Calculated properties

Q: What does DFT-PBEsol give for hexagonal FeVSb (P6_3/mmc, hexagonal) (-3% axial strain in the [1-100] direction)?
A: The volume is 14.0 Å³/atom.

Task: estimate the DD-RSH-CAM result for tetragonal TiSiO4 (titanium orthosilicate) (I-4m2, tetragonal) (same cell size and shape as TiGeO4).
Answer: calculated smallest direct gap 5.128 eV

Q: What does DFT-r2SCAN give for cubic Ge3Sb4 (Fd-3m, cubic)?
A: The volume is 28.5 Å³/atom.

Task: estimate the r2SCAN+SOC result for tetragonal AgSbSn2 (P4/mmm, tetragonal).
Answer: energy of formation 0.25 eV/atom